[PBEsol+DMFT] Ru2Al3 (space group I4/mmm, #139): largest lasting moment of a d shell in the paramagnet = 0.028 μB, largest instantaneous moment of a d shell = 1.364 μB
[LDA] Cu5In (space group P-62m), (10-10) surface, 7.9 Å film (remark: doubtful: it includes the strain energy of another functional's geometry): surface energy = 2.2 J/m²
[rVV10] PdSnS4 (space group P2/m, #10), Ag incorporated on the Pd sublattice, 25% Ag doping: density of states within about 0.4 eV of the Fermi level = 0.251 states/eV per atom
[r2SCAN+SOC] Cu2CdSiS2Se2 (space group Fmm2), (110) surface, 13.9 Å film (remark: doubtful: it includes the strain energy of another functional's geometry): surface energy = 0.6 J/m²
[MS0] BaMg2AgZn (100) surface (space group I4mm, #107), 4.6 Å slab (remark: doubtful): density of states within about 0.2 eV of the Fermi level = 0.610 states/eV per atom
[PET-OMAD-S (machine-learned potential)] Au5Zn2Al2 (space group C2/m, #12): formation energy = -0.3 eV per atom
[r2SCAN+rVV10] CoPt5 (010) surface (space group Cmmm, #65), 5.8 Å slab (remark: doubtful): spin polarisation near the Fermi level = -8.33 %
[r²SCAN] Zn2GeO4 (space group I41/amd, #141), Sn incorporated on the Ge sublattice, 1-in-4 replacement: lattice constant a = 5.958 Å, lattice constant c = 8.429 Å, mean distance from the doped site to its 4 nearest neighbours = 1.967 Å, change in volume per atom = 2.964 %
[vdW-DF3-opt1] Zr2Ni2Sn (space group P42/mnm, #136): density of states within about 0.4 eV of the Fermi level = 0.581 states/eV per atom
[HSE06] V5Cr4Zn (101) surface (space group P4/mmm, #123), 8.6 Å slab: density of states within about 0.2 eV of the Fermi level = 0.570 states/eV per atom
[MS-PBEl] Ba2Pt6BSb (space group R-3m), neutral Ba interstitial, 30-atom cell: density of states within about 0.4 eV of the Fermi level = 0.379 states/eV per atom
[r²SCAN] Ga7AlN6As2 (space group P3m1, #156), Si incorporated on the Ga sublattice (site 4 of 7), 1-in-21 replacement: density of states within about 0.4 eV of the Fermi level = 0.110 states/eV per atom